DFT results

* orthorhombic FeRu4CoAl6 intermetallic in Amm2: GGA-PBEsol (remark: not the ground state) net magnetization 0.18 μB per atom
* lacunar spinel V4GeSe8 in F-43m: GGA-PBEsol E_f -0.68 eV atom⁻¹
* Al2B4N5As in R3, neutral B interstitial, 48-atom cell, from the pure elements: LDA (remark: doubtful: it includes the strain energy of another functional's geometry) formation energy 2.19 eV
* monoclinic Ga5BAs6 in Cm, neutral Ga vacancy (VGa) (site 4 of 5), simulation box of 72 atoms: r²SCAN mean outward relaxation of the nearest neighbours around the defect -0.253 angstrom, maximum host-atom displacement 0.302 angstrom
* AuAg4Ga in Amm2: r²SCAN lattice parameter along the a axis 4.705 angstrom, b 2.920 angstrom, lattice constant c 14.94 angstrom
* zircon gadolinium vanadate, Sc on the Gd site (Sc_Gd), 1/6 substitution: HSE06 theoretical widest DOS gap near the Fermi level E_F 4.387 eV, theoretical electronic gap between occupied and empty levels 4.387 eV, net magnetic moment of the simulation cell (spin only) 35 μ_B, maximum site-projected spin moment 6.843 μ_B
* tetragonal Ti2Co2Al intermetallic in P4/mbm: LDA (remark: doubtful: it includes the strain energy of another functional's geometry) E_f -0.49 eV atom⁻¹
* orthorhombic iron cobalt silicide Fe14CoSi in Cmmm: r²SCAN lattice parameter along the a axis 5.740 angstrom, b 8.030 angstrom, lattice constant c 8.039 angstrom
* tetragonal LuFe4Al8 intermetallic in I4/mmm, neutral C interstitial (C_i), supercell size: 26 atoms, reference: pure elements: SevenNet-0 (machine-learned potential) formation energy 0.79 eV
* orthorhombic Ca3SiO in Imma, Zr on the Ca site (ZrCa) (10-fold site), 1/18 substitution: HSE06 (remark: doubtful: the moment doesn't fit the electron count, so bands are partly filled on this k-mesh) net magnetic moment of the simulation cell (spin only) 1.25 μ_B, maximum site-projected spin moment 0.492 μ_B
* tetragonal barium lanthanum iron sulfide BaLa2FeS5 in I4/mcm, neutral Fe vacancy (VFe), simulation box of 36 atoms: r²SCAN+rVV10 theoretical widest DOS gap near the Fermi level E_F 0.207 eV, theoretical electronic gap between occupied and empty levels 0.152 eV
* orthorhombic GeSiO4 in Cmmm: HISS theoretical widest DOS gap near the Fermi level E_F 6.700 eV, theoretical electronic gap between occupied and empty levels 6.700 eV